First-principles data

C20H14S2 (P21/c), at 2 GPa
functional: HSE06+D3
longest center-to-vertex distance in the C coordination polyhedron: 1.479 Å
volumetric change: -11.54 %

BaCaPCl (R3m)
functional: DFT (PBEsol)
Debye temperature from elastic constants: 235.6 K